Simulation summary

formula, symmetry, system, method, result
SnGeBr2I2, P2/m, "sheet, 3 layers", DFT-LDA, calculated band gap 1.61 eV
beta-TaNO, P21/c, "(001) surface, 5.1 Å film", DFT (PBE), ionization energy 6.86 eV
C15 Co2Hf, -, "V_Hf^×, simulation box of 24 atoms", DFT (PBE), mean outward shift of the defect site's first shell of neighbours -0.043 Å; largest shift of a host atom 0.463 Å
WTi3Si2Ge2, Pm, "As substituting for Si (next to 6 Si, 5 Ti and 1 W), 1 in 8", DFT (PBEsol), density of states within about 0.4 eV of the Fermi level 0.605 states/eV per atom
In2GaAsSb2, P3m1, "(11-20) surface, 4.5 Å film", DFT (PBE), ionization energy 4.93 eV
AlBN2, "P-4m2, #115", -, HSE06 hybrid DFT, calculated band gap 4.40 eV
SrPd2Ge2, I4/mmm, "(100) surface, 4.4 Å film", r2SCAN meta-GGA, density of states within about 0.2 eV of the Fermi level 0.602 states/eV per atom
Zn2SiGeP4, I-4, -, MACE-MPA-0 (machine-learned potential), volume 20.0 Å³ per atom